Simulation summary

Li6MgIn2 (space group Pnnm)
functional: r²SCAN
spin polarization of the current (negative for minority spin): 0.00 %
minimum plasma frequency over all directions: 3.99 eV
plasma frequency maximized over polarization directions: 5.62 eV
product of bulk resistivity and electron mean free path: 16.1 10⁻¹⁶ Ω m²
resistivity × electron MFP, best axis: 12.5 10⁻¹⁶ Ω m²
(ρλ)_max (worst axis): 20.3 10⁻¹⁶ Ω m²

LaP5 (space group P2_1/m)
functional: r²SCAN
volume per atom: 21.8 Å3/atom